Within HISS, CaLa2Pd2 (P4/mbm) is found to have a DOS near EF (about ±0.2 eV) of 0.717 states/eV per atom. A film, in (110) orientation, of ScAuAg (with a thickness of about 7 Å) was studied in optB88-vdW, where its DOS near EF (about ±0.2 eV) equals 0.690 states/eV per atom. Within PBEsol, ZrTiZnGa (I-4m2) is found to have a DOS near EF (about ±0.2 eV) of 0.789 states/eV per atom, an average vF of 3.248 10⁵ m/s, a shear modulus (VRH average) of 50.74 GPa, an aggregate Young's modulus Y (VRH) of 133.5 GPa, an elastic stiffness c11 of 179.1 GPa and an elastic stiffness c12 of 76.32 GPa. Within HSE06, the (110) surface of Ba5Mg (C2/m) (8.3 Å film) is found to have a DOS near EF (about ±0.2 eV) of 1.239 states/eV per atom. Within PBEsol, FeCo8 (I4/mmm) is found to have a DOS near EF (about ±0.2 eV) of 1.038 states/eV per atom, a spin polarization near the Fermi level of -69.72 %, a shear modulus (VRH average) of 109.2 GPa, an aggregate Young's modulus Y (VRH) of 284.3 GPa, an elastic stiffness c11 of 411.8 GPa and an elastic stiffness c12 of 107.4 GPa. The (001) surface of rutile-type PdF2 (P42/mnm) (3.5 Å film) was studied in WC, where its DOS near EF (about ±0.2 eV) equals 0.572 states/eV per atom. Within r2SCAN, a Sr2PdZn(11-20) slab (R3m) (8.8 Å thin film) is found to have a DOS near EF (about ±0.2 eV) of 0.532 states/eV per atom. Within LDA, a Ti5Ru4Zn(101) slab (P4/mmm) (9.0 Å thin film) is found to have a DOS near EF (about ±0.2 eV) of 0.637 states/eV per atom.